Calculated properties

Formula  Method  Remark  Thermodynamic energy threshold E_thr at 0 K [eV]
dissociative ionization of gaseous NbBr5 into NbBr4 + Br⁺ + 2 e⁻ by electron impact  CCSD(T)//ωB97X-D3(BJ)  not checked against measurements  13.82